Computed values

Within r2SCAN, the (103) surface of NbP [I41md] (ending in P over NbP) is found to have a work function of 4.92 eV.

an OSeZn2(101) slab [No. 122] (terminated by a half-occupied layer of Zn, with Se beneath, from the bulk band edges) was studied in r2SCAN, where its electron affinity equals 4.86 eV.